Task: estimate the DFT (PBEsol) result for Si_Ga in trigonal In2GaAs2Sb (P-3m1) (sublattice concentration 1/4).
Answer: substitutional energy 0.3 eV

Task: estimate the HSE06 hybrid DFT result for Cu substituting for Pt in La6Ir2PtNi (R3) (1 in 4) (remark: doubtful: it includes the strain energy of another functional's geometry).
Answer: substitutional energy 2.4 eV

Q: What does r2SCAN meta-GGA give for Hf_Nb in rhombohedral CrTa2NbC4 (R3m) (sublattice concentration 1/4)?
A: The substitutional energy is -0.9 eV.

Task: estimate the PET-OMAD-S (machine-learned potential) result for B_Ge (site 1 of 7) in trigonal Sn5Ge7 (P3m1) (sublattice concentration 1/21).
Answer: substitutional energy 1.5 eV

Task: estimate the r²SCAN+rVV10 result for As_Bi (site 2 of 2) in rhombohedral MgFeBi2O6 (R3) (sublattice concentration 1/8) (remark: doubtful: it includes the strain energy of another functional's geometry).
Answer: substitutional energy 0.3 eV

Task: estimate the WC result for Li substituting for Ag in Mo7Ag (C2/m) (1 in 4) (remark: doubtful: it includes the strain energy of another functional's geometry).
Answer: substitutional energy -0.5 eV

Task: estimate the HSE06 hybrid DFT result for Co_Cr (site 1 of 2) in orthorhombic chrome carbide (Cmcm) (sublattice concentration 1/18).
Answer: substitutional energy 0.2 eV

Q: What does rVV10 give for Al_S (site 2 of 3) in monoclinic zirconium trisulfide (P2_1/m) (sublattice concentration 1/36)?
A: The substitutional energy is 0.9 eV.

Q: What does DFT (PBEsol) give for O_N (next to 1 Al and 3 Ga) in rhombohedral ordered Ga0.5Al0.5N (R3m) (sublattice concentration 1/16)?
A: The substitutional energy is -0.8 eV.

Task: estimate the MACE-MPA-0 (machine-learned potential) result for S_N in hexagonal ordered Hf2In0.5Ga0.5N (P-6m2) (sublattice concentration 1/8).
Answer: substitutional energy 1.8 eV

Task: estimate the DFT-LDA result for P substituting for Bi in Ga2SbBi (P-4m2) (1 in 8) (remark: doubtful: it includes the strain energy of another functional's geometry).
Answer: substitutional energy -0.6 eV

Q: What does HSE06 hybrid DFT give for Ge substituting for C in Si2CN4 (Aea2) (1 in 4)?
A: The substitutional energy is 3.2 eV.

Task: estimate the BEEF-vdW result for Mo_Ag in orthorhombic Ag2CdGeS4 (Pmn2_1) (sublattice concentration 1/8) (remark: doubtful: it includes the strain energy of another functional's geometry).
Answer: substitutional energy 2.0 eV

Task: estimate the HSE06 hybrid DFT result for Ge_C in monoclinic AcCN2F (P2_1/m) (sublattice concentration 1/6).
Answer: substitutional energy 3.5 eV

Q: What does PET-OMAD-S (machine-learned potential) give for Ga_Pt (site 3 of 3) in orthorhombic La2Pt4Al3Si (C222) (sublattice concentration 1/12)?
A: The substitutional energy is 1.5 eV.

Q: What does SOGGA give for Cu_Rh (next to 12 Rh) in cubic YRh7 (Fm-3m) (sublattice concentration 1/28)?
A: The substitutional energy is 0.8 eV.